First-principles data

At the r2SCAN meta-GGA level, Pd4Pt4Bi [I4/mmm] shows a net magnetization of 0.00 Bohr magnetons per atom.
At the r²SCAN+U level, Hf2GeO6 [C2/m] shows a net magnetization of 0.00 Bohr magnetons per atom.
At the r2SCAN meta-GGA level, Ta3Pt [Pm-3n] shows a ρ_calc of 17.80 g/cm^3, a cohesive energy per atom of 7.85 eV atom⁻¹ and a total DOS at the Fermi energy of 1.227 per eV per atom.
At the HSE06 (on a learned potential's structures, which DFT didn't relax again where its forces were small, with any size correction from that potential's own relaxations, and in HSE06's lattice) level, columbite-type V2MgO6 [Pbcn] (remark: here with no correction for the supercell's size) shows a HSE06 migration barrier of interstitial Cu along the lowest-energy path of 0.916 eV.
According to r²SCAN+rVV10, In5Te3 [Cmcm] has an atomic volume of 29.6 Å³ per atom.
According to r²SCAN+rVV10, ilmenite-type MgGeO3 has a shear elastic modulus of 110 GPa and a tensile modulus of 277 GPa.
According to r2SCAN meta-GGA, Ba2Cu2Al [R-3m] has a ρ_calc of 4.56 g/cm^3, an energy relative to competing phases of 0 meV atom⁻¹, a cohesive energy per atom of 3.27 eV atom⁻¹ and a total DOS at the Fermi energy of 0.52 per eV per atom.
According to r2SCAN meta-GGA, the In3Ni2Y3 (0001) surface [P-62m] (no spin) has a surface formation energy of 1.30 J/m².
According to HSEsol, In15CuTe8S16 [Cm] has an atomic volume of 31.1 Å³ per atom.
At the r²SCAN+rVV10 level, ZnPd4 [R-3m] (remark: the magnetic order is undecided) shows a largest local moment of 0.29 Bohr magnetons, a magnetization of 0.00 T, a modulus of the electron spin polarization P(EF) of 0.00 % and an energy gain of the FM state over the most stable alternative spin configuration of 0.0 meV per magnetic atom.
At the r²SCAN+rVV10 level, Hg2SiTe4 [I-4] shows a ρ_calc of 6.94 g/cm^3, an energy relative to competing phases of -18 meV atom⁻¹ and a cohesive energy per atom of 2.46 eV atom⁻¹.
According to r²SCAN+rVV10, the stannite-type CdCu2GeTe4 (110) surface (remark: may be polar) has a surface formation energy of 0.53 J/m².
According to the study of adsorption in HSE06+D4 (starting from r²SCAN's structures), the Au6Pd (10-17) surface [R-3m] has a H* adsorption energy ΔE_ads (hybrid DFT, HSE06+D4) of -0.194 eV.
At the DFT (PBEsol) level, TiHfC [C2/m] (rich: C) shows a surface formation energy of the most favourable termination of the easiest face at the C-rich extreme of 1.78 J/m² and a work function Φ for the most stable facet and termination at the C-rich limit of 4.49 eV.
According to DFT (PBEsol), MoTi4C4 [I4/m] has a net magnetization of 0.00 Bohr magnetons per atom.
At the r2SCAN meta-GGA level, the Al18Ni9Mn8Sb (010) surface [C2/m] shows a surface formation energy of 1.53 J/m².